When LiSnCl3 in R3c is calculated with r2SCAN+rVV10, the net magnetization is 0.00 μB/atom. We ran DFT-r2SCAN on Mn2GaO4 in Cm and found that its net magnetization is 0.00 μB/atom. We ran DFT-HSE06 on PuF4 in P-421c and found that its net magnetization is 0.80 μB/atom. We ran r2SCAN+U on BaCo4SnO7 in F-43m and found that its net magnetization is 0.00 μB/atom. We ran DFT-r2SCAN on CeHf3N4 in I4/mmm and found that its net magnetization is 0.00 μB/atom. We ran DFT-r2SCAN on orthorhombic MnFeP and found that its net magnetization is 1.33 μB/atom. We ran DFT-r2SCAN on Rb2SiF6 in P-3m1 and found that its net magnetization is 0.00 μB/atom. We ran DFT-r2SCAN on Ho3HgN in Cmcm (remark: 4f moments left out) and found that its net magnetization is 0.16 μB/atom.